Computed values

At the DFT-r2SCAN level, SrMg₂As₂ (Pnma) shows a crystal density of 3.80 g/cm³, a formation energy ΔEcp relative to the most competing phases of 98 meV/atom and a cohesive energy Ec of 3.25 eV atom⁻¹. According to DFT-r2SCAN, the (1 0 0) face of MgZnSi₂N₄ (Pc) has a surface energy per unit area of 2.22 J m-2. At the DFT-r2SCAN level, Fe3CrN4 (P-4m2) shows a shear elastic modulus of 62 GPa and a Young's modulus of 167 GPa. At the DFT-r2SCAN level, the (1 0 0) face of VMo₃C₃ (Pm3̄m) (remark: on the VMoC2 side of (100), nearest to C and Mo) shows a dissociative adsorption barrier of gas-phase H₂O (r2SCAN) of 0.16 eV, a DFT-r2SCAN reaction barrier for H₂O dissociation from the adsorbed molecular precursor of 0.81 eV, a transition-state (TS) energy for H₂O splitting at the r2SCAN level of 0.16 eV and a DFT-r2SCAN energy of side-by-side H₂O dissociation products of -0.18 eV. At the DFT-r2SCAN level, the (401) surface of (NH4)4KMgZn6In2F21 (C2) shows a surface energy per unit area of 0.45 J m-2. At the r2SCAN+rVV10 level, KSc₁₈Te₂₁ (P6̄2m) shows a shear elastic modulus of 19 GPa and a Young's modulus of 47 GPa. According to DFT-r2SCAN, the (0 1 0) face of FeNiSn (Cmcm) has a surface energy per unit area of 1.25 J m-2. According to DFT-r2SCAN, ZnSiAs₂ (P4̄2c) has a crystal density of 4.71 g/cm³, a formation energy ΔEcp relative to the most competing phases of 24 meV/atom and a cohesive energy Ec of 3.23 eV atom⁻¹. In experiments on ZnSiAs2 (chalcopyrite, I-42d), the density is 4.69 g/cm³ (pycnometric). According to DFT-HSE06, Mg₆GeO₈ (Cmcm) has a ΔHf of -2.59 eV atom⁻¹. At the DFT-r2SCAN level, Tl₂TiF₆ (C2/m) shows a volume per atom of 17.6 Å³ per atom. At the DFT-r2SCAN level, RbIrGa₄Ge₂ (P4/mmm) shows a bulk modulus of 73 GPa. At the DFT-r2SCAN level, Rb₂BaAu₄ (Immm) shows a volume per atom of 32.6 Å³ per atom. According to DFT-r2SCAN, the (1 0 1) face of Ca₂AgIO₆ (Pnnm) has a surface energy per unit area of 0.80 J m-2. At the DFT-r2SCAN level, ZnInAl₄As₅Te (Pc) shows a calculated band-gap energy of 1.81 eV. According to DFT-r2SCAN, Y₁₂PdBi₆Se₅ (C2/m) has a bulk modulus of 66 GPa. At the DFT-r2SCAN level, the (101̄0) face of MgZn₂O₃ (P6₃mc) shows a r2SCAN E_ads(H₂, molecular) of -0.22 eV. At the DFT-r2SCAN level, Ca₅Au₂Sb (I4/mcm) shows a crystal density of 5.15 g/cm³, a formation energy ΔEcp relative to the most competing phases of 27 meV/atom, a cohesive energy Ec of 3.32 eV atom⁻¹ and a DOS(EF) of 0.49 per eV per atom. At the DFT-r2SCAN level, the (2 0 1̄) face of BeS (P2₁) shows a surface energy per unit area of 0.86 J m-2. According to DFT-r2SCAN, Fe₄CoAl (P4/mmm) has a magnetic moment per atom of 2.01 Bohr magnetons per atom. At the r2SCAN+rVV10 level, K₂HgGeSe₄ (I4̄2m) shows a magnetic moment per atom of 0.00 Bohr magnetons per atom. At the r2SCANh level, PdSb32O47 (P1) shows a crystal density of 5.70 g/cm³ and a formation energy ΔEcp relative to the most competing phases of 35 meV/atom. According to r2SCAN+rVV10, Mg₄MnO₄N (I4/mmm) has a ΔHf of -2.53 eV atom⁻¹. At the DFT-r2SCAN level, Pd2Cu8Be9Pb (P4/nmm) shows a ΔHf of -0.15 eV atom⁻¹. At the DFT-r2SCAN level, SrTiSiO₅ (C2/c) shows a shear elastic modulus of 60.6 GPa and a Young's modulus of 159 GPa. According to DFT-r2SCAN, KBaScMoO₆ (P4₂/mmc) has a crystal density of 5.18 g/cm³, a formation energy ΔEcp relative to the most competing phases of 38 meV/atom and a cohesive energy Ec of 5.83 eV atom⁻¹. According to DFT-r2SCAN, YNi₄Sn (F4̄3m) has a magnetic moment per atom of 0.00 Bohr magnetons per atom. At the DFT-HSE06 level, ScNiAs (F4̄3m) shows a magnetic moment per atom of 0.00 Bohr magnetons per atom. At the DFT-r2SCAN level, LuSbO₃ (Pnma) shows a ΔHf of -2.52 eV atom⁻¹. According to DFT-r2SCAN, SrCdO₂ (R3̄m) has a volume per atom of 20.1 Å³ per atom. According to DFT-HSE06, K3GaWN4 (Pnna) has a calculated band-gap energy of 2.97 eV. According to DFT-r2SCAN, chalcopyrite GaAlP₂ has a crystal density of 3.23 g/cm³, a formation energy ΔEcp relative to the most competing phases of 3 meV/atom and a cohesive energy Ec of 3.94 eV atom⁻¹. At the DFT-r2SCAN level, Ag₂SbAsO₆ (Imma) shows a crystal density of 6.82 g/cm³, a formation energy ΔEcp relative to the most competing phases of 42 meV/atom and a cohesive energy Ec of 3.85 eV atom⁻¹.